Calculated properties

Calculations on the reaction AsH2* + H* → AsH* + H2(g) (elimination from an adsorbed fragment; the group's H leaves with the other site's H) at two neighbouring rebonded atoms at a step's foot (Si-AsH2 and Si-H) on H-covered Si(001)-(2×1) with rebonded SB step edges, apart from the reacting sites (4.73 nm² cell) with transition-state theory on r²SCAN+rVV10 (remark: not checked against measurements; a spin crossing wasn't calculated) yield a decadic logarithm of the kinetic constant for passing over the barrier, k in s⁻¹, at 400 °C of -1.1, a decadic logarithm of the kinetic constant for passing over the barrier, k in s⁻¹, at 600 °C of 2.5, a decadic logarithm of the kinetic constant for passing over the barrier, k in s⁻¹, at 800 °C of 4.8 and a decadic logarithm of the kinetic constant for passing over the barrier, k in s⁻¹, at 1000 °C of 6.3.